crystal	symmetry	system	functional	remark	result
SiO2(101) (α-cristobalite, single SiOH: 4.9 nm⁻²)	-	C atom (in C7H19HfN2O; bonded to 3 H and N; 3.9 Å above the adsorbate-free surface's top heavy atom) of the adsorbed product of the step O-Hf(NEtMe)3* + MeOH → O-Hf(NEtMe)2(OMe)* + HNEtMe (earlier: Hf(NEtMe)4 binds at O-H and loses NEtMe as HNEtMe), areal coverage of 0.61 per square nanometer	r2SCAN ΔSCF on r2SCAN+rVV10 geometries	not checked against measurements; the product may have lower forms	EB(C 1s) − EB(C 1s of C bonded to 3 H and one N in gaseous TEMAH) -0.16 eV; initial-state C 1s binding energy shift with respect to C bound to 3 H and N in gaseous TEMAH 0.19 eV; C 1s final-state shift vs. C bonded to 3 H and N in TEMAHf vapor -0.35 eV
bare Ru(0001)	-	C atom (in C14H17Ru; bonded to H, 2 C and Ru, and to 2 Ru of the surface) of the adsorbed product of the step Ru(EtCp)2 → C14H17Ru* + H* (Ru(EtCp)2 dissociates at a C-H bond of an ethyl's CH3), coverage 0.99 per nm²	RPBE ΔSCF on r2SCAN+rVV10 geometries	not checked against measurements; the product may have lower forms	C 1s core-level shift (CLS), vacuum-aligned by adding the adsorbate-free surface's work function, referenced to C bonded to H, 2 C and Ru in an isolated Ru(EtCp)2 molecule (heavy-neighbour distances 1.43, 1.43 and 2.18 Å) 0.59 eV
(001)-oriented monoclinic HfO2 after surface hydroxylation (7.6 × 10¹⁴ OH/cm² in bridging sites)	-	C atom (in C5H7O2; bonded to H and 2 C) of reacted acetylacetone (enol) (split into C5H7O2 (on Hf) and H (on O)), areal coverage of 0.95 per square nanometer	PBEsol ΔSCF on r2SCAN+rVV10 geometries	not checked against measurements; other products may be lower	C 1s XPS chemical shift vs. C bonded to H and 2 C in the free acetylacetone (Hacac) molecule -1.11 eV
SiO2 on polar 4H-SiC surfaces	-	C atom (bonded to 1 C at 1.67 Å and 3 Si at 1.93 to 1.94 Å; bonded to the added C; 5.9 Å into the 4H-SiC from the interface at the C face (000-1) of 4H-SiC) at C on Si's site (charge 0; 6.4 Å into the 4H-SiC from the interface at the C face (000-1) of 4H-SiC) in a stack	HSE06 ΔSCF	atoms' shifts narrowly missed their lab check; one small model of the interface	C 1s CLS vs. the mean BE inside defect-free 4H-SiC 0.69 eV
F-terminated Si(100)-(2×1) (one F per dimer atom)	-	C atom (bonded to H, N and C; one of 2 alike) of intact adsorbed pyridine, areal coverage of 0.85 per square nanometer	HSE06 ΔSCF on r2SCAN+rVV10 geometries	not checked against measurements; at best metastable, as a reacted form is lower; less sure, as electrons probably drifted into a level that the hole pulls down	core-level C 1s binding-energy shift (relative to C bonded to H, N and C in gaseous pyridine) 0.95 eV
hydroxylated α-Al2O3(0001) surface with 15.3 bridging OH groups per nm²	-	C atom (in C2H6Ga; bonded to 3 H and Ga; one of 2 alike) of the adsorbed product of the step O-H* + GaMe3 → O-GaMe2* + CH4, areal coverage of 0.73 per square nanometer	HSE06 ΔSCF on r2SCAN+rVV10 geometries	not checked against measurements; the product may have lower forms	C 1s binding energy shift with respect to C bound to 3 H and one Ga in gaseous trimethylgallium -1.36 eV
bare a-InGaZnO4	-	C atom (bonded to H, O and 2 C) of intact adsorbed AlMe2(OiPr), areal coverage of 0.86 per square nanometer	r2SCAN ΔSCF on r2SCAN+rVV10 geometries	not checked against measurements; one small patch, and a learned potential made the glass	EB(C 1s) − EB(C 1s of C bonded to H, O and 2 C in gaseous AlMe2(OiPr)) 0.14 eV; initial-state part of the C 1s shift (relative to C bonded to H, O and 2 C in gaseous AlMe2(OiPr)) 1.23 eV; final-state (screening) part of the C 1s shift (relative to C bonded to H, O and 2 C in gaseous AlMe2(OiPr)) -1.09 eV
clean Mo(110)	-	C atom (in CH3; bonded to 3 H, and to 3 Mo of the surface) of reacted AlHMe2 (split into CH3Al (on Mo), H (on Mo) and CH3 (on Mo)), areal coverage of 0.89 per square nanometer	PBEsol ΔSCF on r2SCAN+rVV10 geometries	not checked against measurements; other products may be lower	core-level C 1s binding-energy shift (relative to C bonded to 3 H and Al in gaseous AlHMe2, after adding the adsorbate-free surface's work function) -0.71 eV
NH2/NH-terminated β-Si3N4(0001) with 6.0 NH2 nm⁻² and 6.0 NH nm⁻²	-	C atom (bonded to H, O and 2 C; one of 4 alike) of intact adsorbed Ti(OiPr)4, areal coverage of 0.67 per square nanometer	r2SCAN ΔSCF on r2SCAN+rVV10 geometries	not checked against measurements	core-level C 1s binding-energy shift (relative to C bonded to H, O and 2 C in gaseous Ti(OiPr)4) -1.17 eV; initial-state part of the C 1s shift (relative to C bonded to H, O and 2 C in gaseous Ti(OiPr)4) -0.33 eV; final-state (screening) part of the C 1s shift (relative to C bonded to H, O and 2 C in gaseous Ti(OiPr)4) -0.84 eV
bare NiAl(110) surface	-	C atom (bonded to 3 H and Al) of intact adsorbed AlMeCl2, areal coverage of 1.08 per square nanometer	PBEsol ΔSCF on r2SCAN+rVV10 geometries	not checked against measurements	core-level C 1s binding-energy shift (relative to C bonded to 3 H and Al in gaseous AlMeCl2, after adding the adsorbate-free surface's work function) -2.47 eV
clean W(110)	-	C atom (in C8H24N4Ta; bonded to 3 H and N; C-N 1.47 Å; one of 6 alike) of reacted Ta(NMe2)5 (split into C8H24N4Ta (on W) and C2H6N (on W)), areal coverage of 0.88 per square nanometer	r2SCAN ΔSCF on r2SCAN+rVV10 geometries	not checked against measurements; other products may be lower	ΔBE(C 1s) vs. C bonded to 3 H and N in Ta(NMe2)5(g), after adding the work function Φ of the adsorbate-free surface -0.34 eV; initial-state part of the C 1s shift (relative to C bonded to 3 H and N in gaseous Ta(NMe2)5, after adding the adsorbate-free surface's work function) 1.95 eV; final-state (screening) part of the C 1s shift (relative to C bonded to 3 H and N in gaseous Ta(NMe2)5, after adding the adsorbate-free surface's work function) -2.29 eV
4H-SiC	P63mc	F on C's site next to interstitial F, 4H polytype, charge 0, on the C site with 4 Si at 1.89 Å, atom: C with 4 Si at 1.86 to 1.90 Å, 3.3 Å from the defect	HSE06 ΔSCF on r2SCAN geometries	such values missed their lab check	ΔEB(C 1s) relative to the same site in the perfect lattice 0.34 eV; C 1s XPS chemical shift vs. the mean of all carbon sites in the defect-free crystal 0.31 eV